r²SCAN predicts that tetragonal AuNi2Ta (space group No. 119) has a N_5d(EF) of Ta in states/(eV·Ta atom) of 1.27, a N_3d(EF) of Ni in states/(eV·Ni atom) of 0.46 and a N_5d(EF) of Au in states/(eV·Au atom) of 0.12.

r²SCAN+rVV10 predicts that AgPSe3F6 (space group C2/m) has an E_hull of 0.0 meV/atom, a cohesive energy of the solid of 3.67 eV atom⁻¹ and a crystal density of 4.58 g/cc.